First-principles data

[DFT-r2SCAN] Cu2Nb8O21 (space group C2/m, no. 12), (100) surface, outermost layer Nb, subsurface 2 O: E_surf = 1.28 J/m^2
[r2SCAN+rVV10] AlPSe4 (space group P-42c), (001) surface, ending in 2 Se over AlP: direction-averaged surface stress (tensile positive) = 0.2 N/m
[DFT-HSE06] V2O3(SeO3)2 (space group P21/c, no. 14): calculated 1L band gap = 3.45 eV
[DFT-HSE06] CaAl2O4-II, N incorporated on the O sublattice, crystallographic site 4e, x/a = 0.21, y/b = 0.07, z/c = 0.04: triple donor level (3+/2+) above Ev = 0.97 eV, triple donor level (3+/2+) below Ec = 5.29 eV, acceptor level (0/-) above Ev = 3.02 eV, acceptor level (0/-) below Ec = 3.24 eV
[r2SCAN+U] BaSm2CoO5 (space group Immm), (013) surface, ending in O over O and Sm, from the bulk band edges (remark: 4f levels left out): ionization potential = 4.03 eV
[r2SCAN+rVV10 with HSE06 band edges] YBiSe3 (space group P21/m, no. 11), interstitial Se, at the defect's most favorable μ limit (remark: further charges may be stable): midgap formation energy = 1.24 eV
[r2SCAN+rVV10] Hg3Bi4Sb2 (space group P-1, no. 2): mean atomic volume = 30.7 Å^3/atom
[DFT-HSE06] Rb2Mn(SO4)2·6H2O (space group P21/c), (001) surface, ending in H (out of OH2) over half a plane of H, OH (out of OH2) and 2 O, from the bulk band edges: ionization potential = 6.21 eV